First-principles data

Q: What does binary-encounter-Bethe (BEB) theory on Hartree-Fock orbitals with an ωB97M-V threshold give for gaseous Ru(NH3) (name: ammineruthenium) (remark: not checked against measurements; Hartree-Fock's electronic state may differ from DFT's; a ground state's spin is unsure)?
A: The peak total electron-impact ionization cross section is 10.1 Å² and the electron energy at the peak of the ionization cross section is 62 eV.

Q: What does HSE06 give for a N–N defect pair (N_O–N_O) in zinc oxide (lowest-energy configuration for each charge state) (remark: not checked against measurements)?
A: The relaxation volume (charge -1, Fermi level at the valence band top) is 0.9 Å³, the relaxation volume (charge -1, Fermi level at the conduction band bottom) is -1.7 Å³, the slope of the formation energy with tensile biaxial strain in the (001) plane (charge -1, Fermi level at the valence band top) is -26 meV/%, the slope of the formation energy with tensile strain under uniaxial stress along [100] (charge -1, Fermi level at the valence band top, minimum over orientations) is -13 meV/% and the slope of the formation energy with tensile strain under uniaxial stress along [100] (charge -1, Fermi level at the valence band top, maximum over orientations) is -4 meV/%.

Task: estimate the DLPNO-CCSD(T)/CBS//B3LYP-D4 plus ωB97M-V/SMD solvation with no outer waters result for the aqueous 1:1 reaction of [Ga(H₂O)₆]³⁺ with the SO₃²⁻ anion yielding [Ga(SO₃)(H₂O)₅]⁺ plus H₂O (ligand, in any protonation state: sulfite) (remark: the same calculation in ωB97M-V/SMD missed its lab check; the method's mean absolute error on like measurements is 9.5 log units).
Answer: log10 of the binding constant at 25 °C 28.0

Q: What does DD-r²SCAN give for a F–H defect pair (Fᵢ–Hᵢ) in m-hafnium oxide (spin magnetic moments of 0 and 1 μB in charge states 0 and -1, respectively) (remark: one charge is never the lowest (negative U); such values missed their lab check)?
A: The vertical photoionization energy (electron release from charge -1) is 1.56 eV.

Task: estimate the rev-vdW-DF2 result for solid W(C4H6)(CO)4 (C4H6 has SMILES C=CC=C) (molecular crystal, SG P1̄, 2 f.u./primitive cell, hypothetical packing modeled on the Cr analog) (remark: this method missed its lab check on differences between like compounds; melting and decomposition are ignored; this method overstates metal-organics' vapor pressures, on average over tenfold; this functional's sublimation energies depend on the pseudopotentials).
Answer: log10 of the vapor pressure in Pa (0 °C) -0.1, log10 of the vapor pressure in Pa (25 °C) 1.2, log10 of the vapor pressure in Pa (50 °C) 2.3, log10 of the vapor pressure in Pa (100 °C) 4.1 and sublimation temperature at a vapor pressure of 1 Torr 318 K

Task: estimate the r²SCAN on r²SCAN+rVV10 geometries result for a freestanding (010)-oriented monoclinic ZrO₂ (P21/c) thin film with a thickness of 6 cation layers (adsorbate-free) (remark: not checked against measurements).
Answer: surface energy (mean of both faces) 1.39 J/m2, energy relative to the bulk monoclinic (P21/c) phase 386.9 meV per cation and magnitude of the difference between its faces' vacuum levels 0.00 eV

Task: estimate the detailed balance with unit sticking on r²SCAN+rVV10//rev-vdW-DF2 result for BH3 adsorbed on Cu(111) (remark: the same calculation in rev-vdW-DF2 missed its lab check on binding energies).
Answer: log10 of the desorption rate constant in s⁻¹ (200 °C) -2.4, log10 of the desorption rate constant in s⁻¹ (300 °C) 0.8 and log10 of the desorption rate constant in s⁻¹ (400 °C) 3.1

Q: What does r²SCAN ΔSCF give for a Ga atom (with a share of the trapped electrons; neighbours O at 1.86, 1.87 and 1.95 Å; nearest metal Zn at 2.64 Å; 1.52 Å from the defect) at an O vacancy (charge 0; the missing O was bonded to 1 In, 2 Ga and 1 Zn; nearest metals Ga at 1.5 Å, Zn at 1.7 Å, Ga at 2.4 Å, In at 2.5 Å and In at 3.5 Å) in InGaZnO₄ quenched into the amorphous state at 270 K ps⁻¹ (remark: not checked against measurements; a learned potential made the glass)?
A: The core-level Ga 2p binding-energy shift (relative to its element's mean in the defect-free film) is -0.70 eV.

Q: What does r²SCAN+rVV10 give for Ag_4 cluster on Si(100)-(2×1) with H on both dimer atoms, one apiece (most stable of the structures adsorbed flat) (remark: the flat form isn't level)?
A: The shortest Ag-Ag distance within the cluster is 2.61 Å, the shortest distance to a surface H atom is 1.91 Å, the net Bader charge on the cluster is -0.02 e, the net Hirshfeld spin moment on the cluster is 0.0 μB and the adhesion energy against the free cluster frozen in this shape (positive if bound) is 2.57 eV.

Q: What does optB88-vdW//rev-vdW-DF2 give for the reaction CF3C(O)CC(CF3)O* → CF2C(O)CC(CF3)O* + F* on Rh(211) (remark: not checked against measurements)?
A: The reaction energy (each species adsorbed separately) is -0.95 eV.

Task: estimate the r²SCAN+rVV10 result for ruthenium (101̄0) surface, bare before adsorption, with 2.2 × 10¹⁴ O atoms/cm² adsorbed (0.92 nm² surface cell) (remark: from a provisional projection; r2SCAN+rVV10's magnetism here may be an artefact).
Answer: mean O-Ru ICOHP (added O bonded to 3 Ru) -3.33 eV and mean O-Ru bond order ICOBI (added O bonded to 3 Ru) 0.47

Q: What does a mean-field microkinetic model on rev-vdW-DF2 (worse than guessing on published processes) give for Mo growth on Mo(110) by thermal ALD, half-cycle A: MoO₂I₂, half-cycle B: HCHO (doses: 10 Pa for 2 s then 100 Pa for 10 s, with 5 s purges) (remark: this model missed its lab check; saturation is unsure, as dense layers rebuild the surface; no growth of Mo, with solid C favoured; that may be false, as this functional puts deposition too far uphill)?
A: The net Mo growth per cycle (100 °C) is 0.00 atoms/nm², the net Mo growth per cycle (200 °C) is 0.00 atoms/nm² and the net Mo growth per cycle (300 °C) is 0.00 atoms/nm².

Q: What does rev-vdW-DF2 with spin-orbit coupling give for a bilayer of WSSe (Se-W-S from the bottom) on MoSSe (Se-Mo-S from the bottom) in AbA BcB stacking (sites lettered from the bottom, anions in capitals, strained to a common lattice) (remark: not checked against measurements)?
A: The valence band maximum relative to the vacuum above (at K) is -5.788 eV, the share of the valence band maximum on layer 1 from the bottom is 1 %, the share of the valence band maximum on layer 2 from the bottom is 99 %, the conduction band minimum relative to the vacuum above (at K) is -5.259 eV, the share of the conduction band minimum on layer 1 from the bottom is 100 % and the share of the conduction band minimum on layer 2 from the bottom is 0.00 %.

Task: estimate the ωB97X-D3(BJ) result for the gas-phase reaction between Zn(CH₃)₂ and SiCl₂ yielding the insertion product Zn(SiCl₂CH₃)(CH₃).
Answer: Zn-C distance (broken bond, in the product) 3.67 Å, Zn-C Mayer bond order (broken bond, in the product) 0.00, Zn-Si distance (new bond in the product) 2.36 Å, Zn-Si Mayer bond order (new bond in the product) 0.86, Si-C distance (new bond in the product) 1.86 Å and Si-C Mayer bond order (new bond in the product) 1.15

Q: What does HISS give for the W_In-H complex near the amorphous Al₂O₃/bixbyite In₂O₃(001) interface (0.9 Å past interface 1 into the bixbyite In₂O₃) (remark: one site in one model; one charge is only metastable; the passivant doesn't stay bonded at the defect; its depth differs with its charge; the same calculation in HSE06 missed its lab check)?
A: The transition level above valence band of bixbyite In2O3 (+3/+2) is 4.57 eV and the transition level above valence band of bixbyite In2O3 (+3/+1) is 4.05 eV.

Q: What does optB88-vdW//r²SCAN+rVV10 give for the reaction [C4H9O3P]H* + MoF6 → [C4H9O3P]MoF5* + HF at a full inhibitor layer of butylphosphonic acid (bound by BuPO3H2 + OH* → PC4H10O3* + H2O; 3.4 per nm²), less one molecule per cell, on a-SiO₂ (4.1 OH/nm²) (1.45 nm² supercell) (remark: not checked against measurements; one patch of a glass that a learned potential made; the separated products may be too high; the slab has a lower form)?
A: The reaction energy (from the separated reactants to the separated products) is 0.10 eV.